Calculated properties

Formula  Symmetry  Functional  Result
LiHfPtIn  F-43m  B1WC  calculated smallest direct gap 2.556 eV
orthorhombic FrK3Cl4  #65  hybrid DFT (HSE06)  E_form -2.04 eV atom⁻¹
Ti6PdSn  Pm-3  DFT (r2SCAN)  resistivity ρ at 300 K 112.8 μΩ-cm
Mo5W3  Cmmm  DFT-PBEsol  resistivity ρ at 300 K 5.9 μΩ-cm